{"compound": "LaCoH6", "space_group": "R-3m", "method": "derived from G0W0@HSE06", "band gap reduction from HSE06 to G0W0 [eV]": -0.16}
{"compound": "AcCoH6", "space_group": "R-3m, rhombohedral", "system": "start: HSE06", "method": "derived from G0W0@HSE06", "band gap reduction from HSE06 to G0W0 [eV]": 0.01}